Calculated properties

Within HSE06 hybrid DFT, Ni7LiCu4 (Pmm2) (remark: doubtful: it includes the strain energy of another functional's geometry) is found to have an energy of mixing from Ni7Cu5 and Ni7Li5 in the Pmm2 structure of -13.82 meV/atom.
Within HSE06 hybrid DFT, Ni7Li4Cu (Pm) (remark: doubtful: it includes the strain energy of another functional's geometry) is found to have an energy of mixing from Ni7Cu5 and Ni7Li5 in the Pmm2 structure of -14.78 meV/atom.